We ran r²SCAN+rVV10 on Ba3Hf3Ge2S11 (P-1) and found that its magnetic moment is 0.0 μB per atom.
When Nb<sub>4</sub>CuSi (P4/mcc) is calculated with r2SCAN meta-GGA, the magnetic moment is 0.0 μB per atom.
When BiSbCI<sub>2</sub> (P3m1) is calculated with r²SCAN+rVV10, the magnetic moment is 0.0 μB per atom.
We ran r²SCAN+D4 on Au(NH3)Br (P21/m) and found that its magnetic moment is 0.0 μB per atom.